Calculated properties

Calculations on a free-standing (001)-oriented anatase TiO2 film (I41/amd, 10 cation layers thick) (clean slab) with r2SCAN on r2SCAN+rVV10 geometries (remark: not checked against measurements; these methods wrongly put other TiO2 phases below rutile) yield a ΔE vs. bulk rutile (P42/mnm) of 166.8 meV per cation and an E_bulk(parent crystal) − E_bulk(rutile, P42/mnm) of -42.5 meV per cation.